DFT results

## TbMnO3 (Pnma)
hybrid DFT (HSE06) results
remark: the highest polar mode's
TO phonon at Γ: 590 cm⁻¹

## rock salt RbF
DFT (LDA) results
TO phonon at Γ: 172 cm⁻¹
experiment: zone-centre TO phonon 156 cm⁻¹ (infrared reflectivity oscillator fit)